We ran HSE06 on CCa2 [Pnma, no. 62] and found that its calculated band-gap energy is 1.6 eV.

We ran PBEsol on BIrK [P4/nmm, no. 129] and found that its formation enthalpy is -0.2 eV atom⁻¹.

We ran HSE06 on AgAuSe [Fmmm, no. 69] and found that its cell volume per atom is 41 Å³ per atom.

When C6La [P63/mmc, no. 194] is calculated with r2SCAN, the magnetization M is 0.0 μB per atom.

When rhombohedral BiI3 is calculated with r2SCAN+D4, the theoretical density is 5.54 g/cm3 and the decomposition energy (negative if stable) is -141 meV per atom. Experimentally, BiI3 (R-3) has a density of 5.78 g/cm³ (hexagonal, 298 K).

We ran r2SCAN on CFe2Ge2Sc2 [C2/m, no. 12] and found that its √⟨v_F²⟩ is 3.20 10⁵ m/s.

We ran r2SCAN on Ga2O3 [Pbcn, no. 60] and found that its calculated Eg (direct) is 3.41 eV. Experimentally, Ga2O3 (β, monoclinic, C2/m) has a smallest direct gap of 4.76 eV.

When OsPa2V3 [R-3m, no. 166] is calculated with r2SCAN, the formation enthalpy is -0.1 eV atom⁻¹.

We ran r2SCAN+rVV10 on As4Ba3Pb6S15 [R3m, no. 160] and found that its calculated band-gap energy is 1.9 eV.

We ran PBEsol on Tl2Pd5Se6 [P-3m1] and found that its theoretical density is 8.81 g/cm3 and its DOS at the Fermi level is 0.33 per eV per atom.

When PTcTi6 [Pm-3, no. 200] is calculated with a learned potential, which relaxed it where DFT didn't, the MLIP-optimized volume is 15.58 Å³ per atom, the formation energy after relaxation with a machine-learned potential only is -0.313 eV atom⁻¹ and the energy above hull (E_hull) from relaxation with only a machine learning interatomic potential is 257 meV per atom.

When AsO6Sb3 [P-1, no. 2] is calculated with DD-RSH-CAM with spin-orbit coupling, the calculated difference between the lowest direct and fundamental band gaps (E_dir − Eg) in DD-RSH-CAM is 0.01 eV.

When BrNZr [Pmmn, no. 59] is calculated with r2SCAN+rVV10, the formation enthalpy is -1.9 eV atom⁻¹.

We ran r2SCAN on Al19B18Y20 [P321, no. 150] and found that its magnetization M is 0.0 μB per atom.

We ran r2SCAN, of the electrons alone, at long wavelengths on Nd8Ti8O19Se9 [Pm] and found that its optical index n is 2.680 and its birefringence Δn is 0.240.

When PbS2Ta [P63/mmc, no. 194] is calculated with PBEsol, the ρel-ph (T = 300 K, lowest-resistivity direction) is 14.34 μΩ cm, the maximum-to-minimum directional resistivity ratio is 2.95, the electron-phonon resistivity at 77 K in the Ziman approximation is 3.43 μΩ cm, the temperature coefficient of resistivity (TCR) due to electron-phonon scattering at 300 K is 0.36 % per K, the electron mean free time in the Drude model at 300 K is 12.9 fs and the ħω_p (PBEsol) is 4.54 eV.

When Rb2CdIn4As [P4mm] is calculated with PBEsol, the theoretical density is 5.63 g/cm3 and the DOS at the Fermi level is 0.27 per eV per atom.

When HfIN [Pmmn, no. 59] is calculated with r2SCAN+rVV10, the effective mass of electrons is 0.45 mₑ.

We ran r2SCAN+rVV10 on AlCrO3 [R-3] and found that its maximum on-site magnetic moment is 2.37 μB, its magnetisation μ0M is 0.00 T and its magnetic energy difference ΔE = E_other − EFM (lowest-energy other order) is -100 meV per magnetic atom.

When gamma-N4Si3 is calculated with HSE06, the magnetization M is 0.0 μB per atom.

When BeClN3 [P2/c, no. 13] is calculated with r2SCAN+rVV10, the magnetization M is 0.0 μB per atom.

We ran r2SCAN on Cu5Ga2Nb6 [P212121, no. 19] and found that its magnetization M is 0.0 μB per atom.

We ran r2SCAN on Al2SiW9 [P42/mmc, no. 131] and found that its reflectivity at 58.4 nm (TDDFT) is 35.4 %, its reflectivity at 30.4 nm (TDDFT) is 0.33 %, its 1/α at 58.4 nm (TDDFT) is 8.0 nm and its 1/α at 30.4 nm (TDDFT) is 25.3 nm.

When PbBiVO5 [P-1] is calculated with r2SCAN, the theoretical density is 7.03 g/cm3, the decomposition energy (negative if stable) is -10 meV per atom and the cohesive energy of the solid is 4.94 eV atom⁻¹.